First-principles data

Q: What does PBEsol+D3(BJ) give for the Sb_Ge defect in Si3GeC4 in P-43m, no. 215 (1 in 4) (remark: doubtful: it includes the strain energy of another functional's geometry)?
A: The substitution energy E_sub is 3.0 eV.

Task: estimate the PBE+D3(BJ) result for the Te_Se defect (next to 3 Ta) in TaMoSe4 in P-6m2, no. 187 (1 in 16).
Answer: substitution energy E_sub 0.9 eV

Q: What does GGA-PBE give for the Ga_Sn defect in Ba2TiSnO6 in Fm-3m, no. 225 (1 in 4)?
A: The substitution energy E_sub is 1.3 eV.

Q: What does LDA give for the P_S defect (site 3 of 3) in W2S3Te in P3m1, no. 156 (1 in 12) (remark: doubtful: it includes the strain energy of another functional's geometry)?
A: The substitution energy E_sub is 1.5 eV.

Q: What does GGA-PBEsol give for the Cd_Cu defect (site 1 of 5) in Cu7Zn in P2/m, no. 10 (1 in 28)?
A: The substitution energy E_sub is 0.7 eV.

Task: estimate the PET-OMat-S (machine-learned potential) result for Cl substituting for Se (next to 3 Cd and 1 Mn) in CdMnSe2 in Cm (1 in 16).
Answer: substitution energy E_sub -0.3 eV

Task: estimate the GGA-PBEsol result for the Hg_Al defect (next to 8 Al, 3 Nb and 1 Ta) in TaNbAl6 in C2/m, no. 12 (1 in 18).
Answer: substitution energy E_sub 1.0 eV

Q: What does SevenNet-0 (machine-learned potential) give for the Bi_Hf defect in a sheet of hafnium diselenide (HfSe2) (1 in 12)?
A: The substitution energy E_sub is 3.3 eV.